1. Ni2Ta4S7O5 (Amm2): PBEsol+DMFT largest long-lived d-shell local moment in the paramagnetic state 1.587 μ_B, largest instantaneous d-shell magnetic moment 1.743 μ_B
2. ZrMn2Co2Cu intermetallic (Imm2): PBEsol+DMFT (remark: not the ground state) largest long-lived d-shell local moment in the paramagnetic state 1.637 μ_B, largest instantaneous d-shell magnetic moment 2.491 μ_B
3. MnPd2In (Fm-3m), -1.5% biaxial strain in the (001) plane: PBEsol+DMFT largest long-lived d-shell local moment in the paramagnetic state 4.008 μ_B, largest instantaneous d-shell magnetic moment 4.086 μ_B
4. barium ruthenium rhodium germanide Ba2RuRhGe2 (P-4m2): PBEsol+DMFT largest long-lived d-shell local moment in the paramagnetic state 0.075 μ_B, largest instantaneous d-shell magnetic moment 1.430 μ_B, mass enhancement m*/m 1.042
5. titanium(IV) selenide (Fd-3m): PBEsol+DMFT largest long-lived d-shell local moment in the paramagnetic state 0.062 μ_B, largest instantaneous d-shell magnetic moment 1.456 μ_B
6. Nb2TaRh (P4/mmm): PBEsol+DMFT largest long-lived d-shell local moment in the paramagnetic state 0.054 μ_B, largest instantaneous d-shell magnetic moment 1.737 μ_B, mass enhancement m*/m 1.098
7. LuScTi4Co6 intermetallic (I4/mmm), at 7.5 GPa: PBEsol+DMFT largest long-lived d-shell local moment in the paramagnetic state 0.351 μ_B, largest instantaneous d-shell magnetic moment 1.614 μ_B, mass enhancement m*/m 1.515
8. Zr2TiCu intermetallic (P4/mmm): PBEsol+DMFT largest long-lived d-shell local moment in the paramagnetic state 0.093 μ_B, largest instantaneous d-shell magnetic moment 1.638 μ_B, mass enhancement m*/m 1.045